{"compound": "Tl2TiO3", "space_group": "Pnma", "system": "(1 0 0) face, 6.3 Å thick layer", "method": "DFT (r2SCAN)", "remark": "doubtful: the cells may differ in a second way, such as a distortion that only some of them made, so their differences needn't come from the stated change", "computed smallest direct gap [eV]": 3.423}
{"compound": "K2HSBr", "space_group": "P21/m", "method": "hybrid DFT (HSE06)", "computed smallest direct gap [eV]": 4.549}
{"compound": "LiSnAs", "space_group": "R-3m", "system": "(10-11) face, 10.8 Å thick layer", "method": "hybrid DFT (HSE06)", "computed smallest direct gap [eV]": 1.000}
{"compound": "ZnWO4", "space_group": "P2_1/c", "system": "(0 1 0) face, 4.7 Å thick layer", "method": "HISS", "computed smallest direct gap [eV]": 5.316}